PET-MAD-S 1.6 (machine-learned potential) run on VHf2TaSi4 in Pmmm, at 12 GPa finished: cell volume per atom = 14.6 Å³/atom
PBEsol run on CdZnO2 in P3m1 finished: cell volume per atom = 13.9 Å³/atom
PET-OMat-S (machine-learned potential) run on SmAlH6 in R-3m finished: cell volume per atom = 9.0 Å³/atom
HISS run on GaSeTe in P1 finished: cell volume per atom = 27.9 Å³/atom
PET-OMat-S (machine-learned potential) run on AgSnGe2Te4 in P2/m, [010] axis strained uniaxially by +0.75% finished: cell volume per atom = 27.9 Å³/atom
PBEsol run on Li7Sn in P-1 finished: cell volume per atom = 18.4 Å³/atom
PET-OMat-S (machine-learned potential) run on Fe4Co4PtNi in Amm2 finished: cell volume per atom = 11.7 Å³/atom
PET-OMAD-S (machine-learned potential) run on InGa4P2N2Sb in Cm, under 5 GPa finished: cell volume per atom = 17.4 Å³/atom